DFT results

Formula  Space group  Method  ΔHf [eV/atom]
LiAgGa2S4  I-42m, No. 121  PET-OMat-S (machine-learned potential)  -0.76